Calculated properties

* Fm-3m TaN(100) on P42/mnm TaO2(110): r2SCAN+rVV10 W_sep 1.87 J/m^2, smallest cross-interface atomic separation 1.97 Å, contact potential difference Φ(TaN) − Φ(TaO2) -1.11 eV
* Al0.6875Ga0.3125N/In0.1875Al0.8125N on GaN(0001): HSE06 + SOC E_c(In0.1875Al0.8125N) - E_c(Al0.6875Ga0.3125N) -0.540 eV, calculated band gap of Al0.6875Ga0.3125N 4.447 eV
* Mo substituting for Ti at the TiC(111)/4H-SiC(000-1) interface, 3.05×10¹⁴ per cm²: HSE06 (remark: an idealized interface; the same calculation in r2SCAN failed its lab check on Si and Ge) site energy for Ti-site substitution in the third atomic plane of TiC (referenced to the main interfacial site) 0.00 eV, energy for Ti-site substitution in the TiC interior with respect to the main interfacial site -0.05 eV
* TiO2 (100) [P42/mnm] on top of hexagonal MgTe (10-10): r2SCAN+rVV10 with HSE06 band edges E_v(TiO2) - E_v(MgTe) -2.39 eV, E_c(TiO2) - E_c(MgTe) -2.13 eV